## Mn2GeI6 (space group P-31m), sheet, 2 layers
DFT-r2SCAN results
remark: not the ground state
max. atomic spin moment ms: 4.632 Bohr magnetons

## InGaBAs3 (space group Imm2, no. 44), C_As (next to 2 B), 1 in 15
DFT-PBEsol results
substitution energy: 1.73 eV

## YCo2Si2 (space group I4/mmm, no. 139), Fe_Co, 10% Fe
DFT-r2SCAN results
average DOS within approximately ±0.4 eV of the Fermi level: 0.484 states/eV per atom

## (110)-oriented Sc3Au2Cu surface (space group P4/mmm, no. 123), 11.7 Å film
DFT-r2SCAN results
average DOS within approximately ±0.2 eV of the Fermi level: 0.713 states/eV per atom

## Ca2TaIr4Si3 (space group P-4m2), neutral Si vacancy (4-fold site), 30-atom cell, from the pure elements
SevenNet-l3i5 (machine-learned potential) results
E_form: 2.98 eV

## ScTiNi2 (space group P4/mmm, no. 123), Pt_Ni, 12.5% Pt
DFT-r2SCAN results
unit-cell edge length a: 3.062 Å
unit-cell parameter c: 6.345 Å
average nearest-neighbor distance at the 13-coordinate dopant site: 2.846 Å
relative change in volume per atom: 2.070 %

## Al4As3Sb (space group I212121), Sn substituting for Sb, 1 in 4
DFT-HSE06 results
remark: doubtful
total spin moment per cell: 1 Bohr magnetons

## Sc3C (space group Immm)
DFT-PBEsol results
remark: doubtful: it relaxed to a cell whose proportions differ from the given one's by over 8%
average DOS within approximately ±0.4 eV of the Fermi level: 1.130 states/eV per atom
polycrystalline shear modulus in the Voigt-Reuss-Hill approximation: 50.99 GPa
E_VRH: 125.2 GPa
Hill-averaged Poisson ratio: 0.228
polycrystalline longitudinal elastic wave velocity vl: 6.693 km s⁻¹
polycrystalline shear wave velocity: 3.974 km s⁻¹

## SrCl4 (space group P-1, no. 2)
MACE-MPA-0 (machine-learned potential) results
volume: 33.1 Å^3/atom

## ScBi4SbTe9 (space group Cm, no. 8), two-dimensional structure, 1 layer
rVV10 results
remark: doubtful
valence band maximum below the vacuum level: 5.54 eV

## Ag3AuSe2 (space group R32), (10-10) surface, 4.2 Å film
DFT-r2SCAN results
electron affinity χ: 3.79 eV

## La2IrGe3 (space group P6/mmm), K substituting for La (next to 12 Ge), 1 in 8
DFT-r2SCAN results
substitution energy: 2.56 eV

## Hf4AlP (space group P4/mcc, no. 124)
r2SCAN+rVV10 results
average DOS within approximately ±0.4 eV of the Fermi level: 0.543 states/eV per atom

## double perovskite LiLa2NbO6
OFR2 results
conduction-band effective mass: 2.13 mₑ

## wurtzite InSb, Cd_In, 12.5% Cd
r2SCAN+D3(BJ)-ATM results
calculated gap between the highest occupied and lowest unoccupied levels: 0.000 eV

## Cd8Mg2SeSTe8 (space group P1, no. 1)
DFT-PBEsol results
E_form: -0.50 eV/atom

## (010)-oriented Ni3AgSn2Bi surface (space group Cm, no. 8), 6.3 Å film
r2SCAN+rVV10 results
remark: doubtful: it includes the strain energy of another functional's geometry
γ_surf: 1.16 J/m²

## Sr3V2O8 (space group C2), (100) surface, 13.1 Å film
PET-OMat-S (machine-learned potential) results
γ_surf: 0.59 J/m²

## Cd5HgS3Se3 (space group Cm, no. 8)
TM results
remark: doubtful: it includes the strain energy of another functional's geometry
excess enthalpy over a mechanical mixture of R3m Hg2SSe and R3m Cd2SSe: 4.497 meV per atom

## Y2Pd6B (space group Fm-3m, no. 225), Co_Pd, 1 in 24
DFT-HSE06 results
average DOS within approximately ±0.4 eV of the Fermi level: 0.357 states/eV per atom

## MgV2O4 (space group I41/amd), Al substituting for Mg, 1 in 4
r2SCAN+D3(BJ)-ATM results
remark: not the ground state
substitution energy: -0.30 eV

## ZrTaSn2S8 (space group P2/m, no. 10), neutral Zr_Sn (site 1 of 2), 24-atom cell
r2SCAN+D3(BJ) results
average DOS within approximately ±0.4 eV of the Fermi level: 0.274 states/eV per atom

## CdHgSSe (space group Pmn21, no. 31)
DFT-r2SCAN results
calculated minimum direct band gap: 0.376 eV

## (010)-oriented InGa4AlSb6 surface (space group Cm, no. 8), 13.1 Å film
MS0 results
valence band maximum below the vacuum level: 4.84 eV